DFT results

crystal; system; method; remark; σ_surf along the 6.37 Å cell vector (tension-positive convention) [N/m]; surface stress τ transverse to the 6.37 Å unit-cell edge (τ > 0 tensile) [N/m]; magnitude of the surface stress f_xy (x along the 6.37 Å cell edge) [N/m]
freestanding GaN thin film with (0001) orientation and 10 cation layers derived from the wurtzite structure (P63mc); 2×2 surface unit cell (35 Å²) with 3 each of OH⁻ and H⁺ adsorbed on the positive and negative sides, respectively; r2SCAN+rVV10; not checked against measurements; 1.54; 1.83; 0.24